Computed values

Task: estimate the r2SCAN meta-GGA result for BaGe2O5 [Cmce].
Answer: shear modulus 63 GPa and Young's modulus 159 GPa

Task: estimate the r2SCAN meta-GGA result for HNi$_{3}$Si [Pm$\bar{3}$m].
Answer: volume 8.8 Å³ per atom

Q: What does HSE06 hybrid DFT give for Cd$_{2}$O$_{7}$P$_{2}$ [C2/m]?
A: The calculated band gap is 4.93 eV.

Task: estimate the r²SCAN+rVV10 result for the (001) surface of LiScO2 [I41/amd].
Answer: ionization energy 5.04 eV